Simulation summary

DFT (r2SCAN) predicts that Be2EuP2 (P-3m1, no. 164) has a ΔE_f of -0.85 eV/atom.
r²SCAN+U predicts that pyrochlore iron(III) fluoride has a ΔE_f of -2.61 eV/atom. In the lab, FeF3 (trigonal, R-3c) shows a formation enthalpy of -1042 kJ/mol.